We ran r2SCAN meta-GGA on an isolated Si solute atom in B3Mo (R-3m) and found that its Si solution enthalpy is 2.40 eV, its solution enthalpy ΔH_sol of Si at the solid solubility limit is 2.58 eV and its ΔV per Si atom is -2.0 Å^3.

When an isolated Si solute atom in C7V8 (P4_332) is calculated with r2SCAN meta-GGA, the Si solution enthalpy is 2.41 eV, the solution enthalpy ΔH_sol of Si at the solid solubility limit is 3.01 eV and the ΔV per Si atom is -0.6 Å^3.